| compound | space group | case | functional | result | observed |
|---|---|---|---|---|---|
| K2CrCl4F2 | C2/m | - | r2SCAN+U | calculated band gap 0.51 eV | - |
| LiCaAuC4 | C2 | - | DFT (r2SCAN) | magnetization M 0.00 μB per atom | - |
| MnGeO4 | Pmn21 | - | r2SCAN+U | E_f -1.88 eV atom⁻¹ | - |
| Ga3MoO6 | R-3 | - | r2SCAN+U | average volume per atom 10.2 Å³ per atom | - |
| LuCuW2O8 | P-1 | temperature: 1200 | PET-MAD corrected by r2SCAN | maximum minus minimum axial CTE (300–1200 K, MD with a DFT-corrected MLIP) 14.4 ×10⁻⁶ K⁻¹; magnitude of the mean CLTE, 300 K to 1200 K 6.2 ×10⁻⁶ K⁻¹ | - |
| CrVO4-type TlPO4 | - | - | hybrid DFT (HSE06) | K_HSE06 75 GPa; shear modulus (HSE06) 37 GPa; elastic modulus E at the HSE06 level 95 GPa | - |
| Li6AlP3 | Imm2 | - | LAK | average volume per atom 15.1 Å³ per atom | - |
| BOF | Amm2 | - | r2SCAN+D4 | E_f -2.71 eV atom⁻¹ | B3O3F3 (phase not stated): formation enthalpy = -2454 kJ/mol (298.15 K, solution calorimetry) |
| Cu3Zr2F17 | R-3m | - | DFT (r2SCAN) | maximum local moment m_max 1.20 μ_B; magnetization 0.00 T; energy of the lowest non-ferromagnetic order relative to the ferromagnetic state -74 meV per magnetic atom | - |
| CsNiTaTeSe2 | Cmcm | - | r2SCAN+rVV10 | ρ 6.90 g cm⁻³; cohesive energy per atom 4.46 eV atom⁻¹; density of states at the Fermi energy 0.255 per eV per atom | - |
| Mn3Al2O8 | P-1 | - | DFT (r2SCAN) | calculated Eg^dir 1.01 eV | - |
| Ag2Ni2TiO5 | Pm | - | r2SCAN+U | E_f -1.53 eV atom⁻¹ | - |
| BiAlO3 | R-3 | - | r2SCAN+rVV10 | ρ 6.70 g cm⁻³; E_compound − E_competing phases 63 meV per atom; cohesive energy per atom 5.28 eV atom⁻¹ | BiAlO3 (perovskite, R3c): density = 8.201 g/cm³ (from unit-cell volume) |
| BaMg2Ge2 | I4/mmm | - | r2SCAN+rVV10 | ρ 4.50 g cm⁻³; E_compound − E_competing phases -14 meV per atom; cohesive energy per atom 3.37 eV atom⁻¹; density of states at the Fermi energy 0.18 per eV per atom | - |
| CsCl-type GdAu | - | - | DFT (r2SCAN) | bulk modulus 90 GPa | - |
| Ba4Cu3TeO12 | R-3m | - | DFT (r2SCAN) | E_f -1.78 eV atom⁻¹ | - |